At the DFT (PBEsol) level, diplatinum silicide (Pt2Si) (I4/mmm) (under uniaxial tension along [100], all other stress components relaxed) (remark: the same calculation in r2SCAN missed its lab check; the crystal gives way abruptly) shows an ideal tensile strength σ_ideal at the first Cauchy stress maximum of 13.4 GPa.

At the RPBE level, the Σ13 (320)[001] symmetric tilt grain boundary in fcc Cu (tension normal to the boundary at 0 K, lateral lattice fixed, 50-site bicrystal, minimum width 3.6 Å, boundary spacing 13 Å, 450 eV cutoff) (remark: not checked against measurements; usually a few % past an instability) shows a maximum normal stress in a first-principles tensile test of 13.2 GPa.